Calculated properties

r2SCAN predicts that missing N atom near the interface of a HfO2 film on GaN(0001) (6.2 Å into the GaN from interface 2, the N face, (000-1), of GaN against HfO2, at a site bonded to 4 Ga, Fermi level at the VBM of GaN, against N2 molecules) (remark: one site in one model; not checked against measurements) has a ΔH_f (q = +3) of 1.75 eV, a ΔH_f (q = +2) of 1.82 eV, a ΔH_f (q = +1) of 1.81 eV, a ΔH_f (q = 0) of 4.23 eV and a ΔH_f (q = -1) of 6.74 eV.
HSE06 on r²SCAN geometries gives a Zn atom (bonded to 4 O; 3.93 Å from the defect) at an O vacancy holding one H (charge +1; as H on metal; the missing O was bonded to 1 Ga and 2 Zn; nearest metals Zn at 1.6 Å, Zn at 1.9 Å, Ga at 2.8 Å, Ga at 3.2 Å and Ga at 3.4 Å) in amorphous Ga-Zn oxide (Ga:Zn = 1:1) (remark: such values missed their lab check; a learned potential made the glass; includes a lasting rearrangement of the glass) an electric quadrupole interaction constant C_Q(⁶⁷Zn) of 24.7 MHz.
rev-vdW-DF2 predicts that SiFN(CH3)2 adsorbed on Ti5Si3(0001) exposing both Si and Ti atoms (remark: this method missed its lab check; the program warned about an electronic state) has an E_form relative to CH4, NH3, SiH4, HF and H2 gases of -1.87 eV.
RPBE on r²SCAN geometries gives Fe replacing Zr at the metal-centered coherent twin boundary (cations on the twin plane), (111), in cubic ZrN (Fm-3m) (remark: not checked against measurements; the reference site may not be converged) an E_seg at the site nearest the fault plane, negative for binding of 0.380 eV and a segregation energy at the lowest-energy site near the fault (negative = bound) of 0.050 eV.
RPBE on rescaled PBEsol geometries predicts that the (221) cubic Ni surface (Fm-3m) (unreconstructed (111) vicinal) (remark: not checked against measurements) has a γ_surf of 1.90 J m-2. Measurements on Ni (Fm-3m) find a mean surface energy of 2.28 J/m² (solid-vapor surface).
rev-vdW-DF2 predicts that the reaction Ti(CH3)2Cp2* + H* → Ti(CH3)Cp2* + CH4* on Si-terminated TiSi(210) (axes b < c < a) (remark: this method puts whole depositions too far uphill) has a reaction energy for separately adsorbed reactants and products of -0.95 eV.
rev-vdW-DF2 with spin-orbit coupling predicts that WSe2, 6 layers, stacked AbA BcB AbA CaC AbA BcB (sites labeled bottom to top, uppercase for anions and lowercase for cations) (remark: not checked against measurements) has a fraction of the CBM probability density in layer 5 from the bottom of 20 % and a fraction of the CBM probability density in layer 6 from the bottom of 5 %.
r²SCAN ΔSCF on r²SCAN+rVV10 geometries predicts that an N atom (in C6H17N2Si; bonded to 2 C and Si, and to Si of the surface; N-C 1.49 to 1.50 Å, N-Si 2.14 Å, N-surface Si 1.80 Å) of reacted SiMe2(NMe2)2 (split into C6H17N2Si (on N and Si) and H (on N)) on beta-Si3N4 (0001) (clean surface) (adsorbed at an areal density of 0.67/nm²) (remark: not checked against measurements; the surface is metastable, as it has a lower form; other products may be lower) has a change in N 1s binding energy from that of N bonded to one Si and 2 C in bis(dimethylamino)dimethylsilane vapour of 1.46 eV, a ΔBE_initial(N 1s) vs. N bonded to 2 C and Si in SiMe2(NMe2)2(g) of 3.01 eV and a final-state effect on the nitrogen 1s binding energy shift measured from N with 2 C and one Si as bonded neighbours in Me2Si(NMe2)2 vapour of -1.55 eV.
r²SCAN on HSE06 geometries predicts that a Hg dopant on a Si site (Hg(Si)) in 4H-SiC (4H polytype, charge 0, spin 1, on the hexagonal site of Si, about Cs symmetry, nucleus: Si with 4 C at 1.86 to 1.89 Å, 3.8 Å from the atom with the most spin, mean of 2 alike) has a spin density integrated over the atom's Voronoi cell of 0.009 electrons.
DD-PBE0 on HSE06 geometries gives a Tc dopant on a Sn site (Tc(Sn)) in rutile SnO2 (charge 0, spin 3/2, about D2h symmetry, nucleus: O with 1 Tc at 2.03 Å and 2 Sn at 2.07 Å, 2.03 Å from the atom with the most spin, mean of 2 alike) a ¹⁷O isotropic hyperfine coupling constant of 1.17 MHz, a ¹⁷O anisotropic HFCC A_aniso (A∥ = A_iso + 2A_aniso) of -2.40 MHz, a nuclear quadrupole coupling constant of ¹⁷O of 6.41 MHz and a spin density integrated over the atom's Voronoi cell of 0.070 electrons.
HISS gives a substitutional Sn impurity neighboring a substitutional Ga impurity (Sn(Si)–Ga(Si)) in c-Si (net spin moment: 0 μB for charge +1, 1 μB for charge 0) (remark: one charge would lose its carrier to a band; such values missed their lab check) an E_rel (q = +1, from the q = 0 geometry) of 0.09 eV, a mean number of phonons emitted (Huang–Rhys factor) on relaxing in charge state +1 from the charge 0 geometry of 5.4, an effective harmonic phonon energy of the q = +1 potential energy curve in the +1/0 configuration coordinate diagram of 17 meV, an E_rel (q = 0, from the q = +1 geometry) of 0.15 eV, a mean number of phonons emitted (Huang–Rhys factor) on relaxing in charge state 0 from the charge +1 geometry of 6.6 and an effective harmonic phonon energy of the q = 0 potential energy curve in the +1/0 configuration coordinate diagram of 22 meV.
r2SCAN predicts that an O atom (bonded to 1 Ga and 2 Zn; 3.81 Å from the defect) at an O vacancy (charge 0; the missing O was bonded to 2 Ga and 2 Zn; nearest metals Ga at 1.6 Å, Ga at 1.8 Å, Zn at 2.5 Å, Zn at 2.6 Å and Zn at 2.8 Å) in amorphous ternary oxide containing gallium and zinc in a mole ratio of 2 to 1 (remark: not checked against measurements; a learned potential made the glass; with the core hole its sign may differ) has an O 1s binding energy shift without final-state effects, relative to the O average in the defect-free film of -0.19 eV and a defect-induced initial-state shift in the O 1s binding energy of the same atom of 0.15 eV.
r²SCAN+rVV10 on rescaled rev-vdW-DF2 geometries predicts that Pt(111) covered with a layer of atomic F (θ_F = 4.2 atoms/nm²) (remark: the same calculation in rev-vdW-DF2 missed its lab check on pure metals) has an average adsorption energy per F atom relative to HF(g) − ½ H2(g), negative if exothermic of 0.68 eV.
HISS gives C on Si's site near the interface of nitrided SiO2 on the polar faces of 4H-SiC (3.2 Å into the 4H-SiC from interface 1 (4H-SiC Si face (0001), SiO2 nitrided)) (remark: one site in one model; shallow levels aren't counted) a trap charge state in equilibrium with E_F at E_v of 4H-SiC of 1 e and an equilibrium charge state at E_F = E_C in 4H-SiC of -1 e.
HSE06 predicts that a Sr dopant on a Hf site neighboring a Si dopant on a Hf site (Sr(Hf)–Si(Hf)) in monoclinic HfO2 (charge -1, spin 1/2, about C1 symmetry, nucleus: O with 1 Si at 1.73 Å, 1 Hf at 2.26 Å and 1 Sr at 2.61 Å, 2.08 Å from the atom with the most spin) (remark: this charge is never the stable one) has a smallest-magnitude principal value of the ¹⁷O hyperfine tensor of -4.57 MHz, a ¹⁷O HFC principal value A_ii (second largest in magnitude) of -5.07 MHz, a largest-magnitude principal value of the ¹⁷O hyperfine tensor of -232 MHz and a core spin-polarisation contribution to A_iso(¹⁷O) of 64.6 MHz.
transition-state theory on RPBE with r²SCAN+rVV10's prefactor gives a single Pd adatom at an A step (with a square microfacet) of Al(111) (remark: the same calculation in r2SCAN+rVV10 missed its lab check on barriers; the adatom is metastable, as it's lower once it enters or rearranges the surface; the prefactor is assumed, and may be tenfold off; only a scale, as the barrier is under 3 kT) a rate constant k(25 °C) per path for descent of the step by the exchange mechanism of 7.9e+11 s⁻¹, a rate constant k(100 °C) per path for descent of the step by the exchange mechanism of 1e+12 s⁻¹, a rate constant k(250 °C) per path for descent of the step by the exchange mechanism of 1.3e+12 s⁻¹ and a rate constant k(400 °C) per path for descent of the step by the exchange mechanism of 1.5e+12 s⁻¹.
rev-vdW-DF2 predicts that Me-amd adsorbed on Ru(10-15) precovered with 23.6 B per nm² (1.35 nm² cell, Me-amd: N,N'-dimethylacetamidinate) (remark: this method missed its lab check on clean surfaces; the surface itself rearranges; the layer rearranges into a higher form than its reference, and a lower one may exist; the search may have missed a lower arrangement of the layer) has an E_form (ref. CH4(g), NH3(g), H2(g)) of 1.11 eV and a change in adsorbate binding energy from the clean surface (positive = weakened, negative = strengthened) of -0.81 eV.
r²SCAN+rVV10 gives Mg at the coincidence interface of Rh(111) with two sheets of graphene (one solute atom per 0.81 nm², matched at 13:16 surface cells, rotated by 13.9°, graphene strained by -1.6% and -1.6%) (remark: not checked against measurements; an idealized interface, with no sites tried inside the graphene) a solute binding energy at the most stable site relative to a substitutional site in bulk Rh, negative if bound of -0.62 eV.
HSE06 on r²SCAN geometries predicts that an O atom (bonded to 3 Ga; 2.95 Å from the defect) at an O vacancy holding one H (charge +1; as H on metal; the missing O was bonded to 1 In and 2 Ga; nearest metals Ga at 1.8 Å, In at 2.2 Å, Ga at 2.5 Å, Ga at 3.4 Å and Ga at 3.8 Å) in amorphous In-Ga-Zn-O (In:Ga:Zn = 2:3:1) (remark: such values missed their lab check; a learned potential made the glass) has a nuclear quadrupole coupling constant C_Q of ¹⁷O of 5.99 MHz.
r²SCAN on r²SCAN+rVV10 geometries gives an O atom (in OH; bonded to H, and to 3 Cu of the surface) of the adsorbed product of the step H2O → OH* + H* (H2O dissociates at a bond to H) on clean Cu(111) (adsorbed at an areal density of 1.14/nm²) (remark: the product may have lower forms) a Bader charge on O in the ground state of -1.26 e, a Q_Bader of O (final state, incl. core-hole charge) of -0.87 e and a number of electrons gained by the adsorbate on core-hole formation from Bader analysis, which overestimates the charge transfer of 0.46.
r²SCAN with half a core hole gives an O atom (neighbours Zn at 1.96 Å (which has 4 O), Zn at 1.97 Å (4 O), Zn at 2.08 Å (4 O), Zn at 2.18 Å (3 O); 2.72 Å from the defect) at an O vacancy (charge 0; the missing O was bonded to 4 Zn; nearest metals Zn at 1.4 Å, Zn at 1.7 Å, Zn at 2.1 Å, Zn at 2.5 Å and Zn at 3.6 Å) in amorphous ternary oxide containing indium and zinc in a mole ratio of 1 to 5 (remark: such values missed their lab check; a learned potential made the glass) an E_onset(with defect) − E_onset(without defect) for the same atom's O K-edge absorption of 0.01 eV and an O K-edge NEXAFS centroid shift referenced to the same atom without the defect of -0.33 eV.
DD-RSH-CAM gives a Zr dopant on a Cd site (Zr(Cd)) in cubic ordered Mg0.75Cd0.25Te (P-43m) (chemically ordered alloy) (remark: a further charge may be stable) a max. stable charge state q of 2 e and a lowest value of q among the stable charge states of 0.00 e.
HSE06 on r²SCAN geometries predicts that an O atom (bonded to 3 In; to 4 In without the defect; 3.16 Å from the defect) at interstitial H (charge +1; as a hydroxyl; nearest metals In at 2.6 Å, In at 2.7 Å, In at 2.7 Å, In at 2.9 Å and In at 2.9 Å) in glassy In2O3 (remark: such values missed their lab check; a learned potential made the glass) has a nuclear quadrupole coupling constant C_Q of ¹⁷O of 5.58 MHz.
HSE06 predicts that C on Zn's site in MgZn3Se4 (P-43m) (an ordered alloy) has a nearest-neighbor C-Se distance (charge state +2) of 2.04 angstrom, a displacement of C from the lattice site in charge state +2 of 0.04 angstrom, a nearest-neighbor C-Se distance (charge state +1) of 1.94 angstrom, a displacement of C from the lattice site in charge state +1 of 0.53 angstrom, a nearest-neighbor C-Se distance (charge state -1) of 1.96 angstrom and a displacement of C from the lattice site in charge state -1 of 1.57 angstrom.